DFT results

Within the relaxation of a second structure type (r2SCAN), ZrPtSn in F-43m is found to have a change in DFT band gap on transformation to the PbFCl-type structure of -1.12 eV and a ΔV/V0 (original phase → PbFCl-type) of -6.6 %.
cobalt scandium telluride (CoScTe) in F-43m was studied in the relaxation of a second structure type (r2SCAN), where its change in DFT band gap on transformation to the PbFCl-type structure equals -1.05 eV and its ΔV/V0 (original phase → PbFCl-type) equals -1.0 %.